Computed values

A (101)-oriented surface of IrNb (space group P4/mmm) (11.4 Å slab) was studied in MS-B86bl (remark: doubtful: the cells may differ in a second way, such as a distortion that only some of them made, so their differences needn't come from the stated change), where its vacuum work function equals 4.09 eV.
Within N12-SX, a thin (10-11)-oriented layer of TaTi2 (t ≈ 9 Å, outermost Ti atoms replaced with Sc) is found to have a vacuum work function of 3.60 eV.
Within r2SCAN+D3(BJ), a (001)-oriented surface of Ag3Al (space group C2/c) (7.0 Å slab) is found to have a vacuum work function of 4.65 eV.
Within r²SCAN, the (100) surface of YNbSi (space group P4/nmm) (5.9 Å film) is found to have a vacuum work function of 3.66 eV.
Within GGA-PBEsol, a (100)-oriented surface of Cu2Pd5Sb (space group I4/mmm) (10.1 Å slab) is found to have a vacuum work function of 4.79 eV.
The (010) surface of FeCo2B (space group Pnma) (16.3 Å film) was studied in HSE (remark: doubtful), where its vacuum work function equals 3.92 eV.
Within HSE06+D3(BJ), a 2D slab of Hf2S4Se2Ta (space group C2/m) (1 layer thick) is found to have a vacuum work function of 5.15 eV.
A (110)-oriented surface of Cu7Rh3 (space group C2/m) (10.5 Å slab) was studied in BEEF-vdW, where its vacuum work function equals 4.92 eV.